compound, space group, system, theory, result, observed
monoclinic bismuth titanium tungsten oxide Bi2TiWO8, "C2, monoclinic", -, DFT-PBE, harmonic average of the effective mass of holes over crystal directions 0.727 m_e, -
w-boron nitride, -, "(0001)-plane biaxial strain: +1.5%, cell clamped out of plane", GW (G0W0@PBE), computed bandgap 6.86 eV, "unstrained BN (hexagonal, P63/mmc): band gap = 5.8 eV (direct)"
CuIn5Se8, P-42m, -, DFT-PBEsol, average volume per atom 27.1 A^3/atom, -
tetragonal hafnium niobium nitride HfNb2N3, "P4/mmm, tetragonal", -, PET-OMAD-S (machine-learned potential), "C44 107.4 GPa; polycrystalline Poisson's ratio ν (Hill average) 0.274; polycrystalline longitudinal elastic wave velocity vl 6.766 km/s; speed of sound (shear waves, polycrystal) 3.773 km/s; ΘD (elastic) 565.3 K", -
ε-Ag3Sn, Pmmn, +1.6% biaxial strain in the (010) plane, PW91, computed bandgap 0.00 eV, "unstrained Ag3Sn (Pmmn): band gap = 0 eV (a metal, no gap)"
Sr2TiSnO6, P4/mmm, -, HSEsol, computed lowest direct band-gap energy E_dir 3.804 eV, -
BiSb3Se6, -, "two-dimensional crystal, in-plane strain: +1.5%, biaxial", DFT-PBEsol, electron affinity χ 5.20 eV, -
monoclinic Al3P2As, "Cm, monoclinic", -, GFN1-xTB (tight binding), energy difference ΔE with respect to the Imm2 ordered configuration 2.820 meV per atom, -
rhombohedral NbAl5 intermetallic, "R-3c, rhombohedral", -, PW91, computed bandgap 0.00 eV, -
rhombohedral lithium tantalum niobium oxide Li2TaNbO6, "R-3, rhombohedral", -, SevenNet-l3i5 (machine-learned potential), average volume per atom 11.0 A^3/atom, -
monoclinic SnSiO4, "P21/c, monoclinic", +2% uniaxial strain parallel to [100], DFT-PBEsol, "harmonic average of the effective mass of holes over crystal directions 1.419 m_e; E(ε) − E(0) 2.740 meV per atom; σ (uniaxial, tension positive) 4.712 GPa", -
monoclinic zinc metasilicate, "C2/m, monoclinic", +2% uniaxial strain parallel to [010], PET-MAD-S 1.6+D3(BJ) (machine-learned potential), lowest optical phonon frequency at Γ (imaginary shown as negative) 107.2 cm⁻¹, -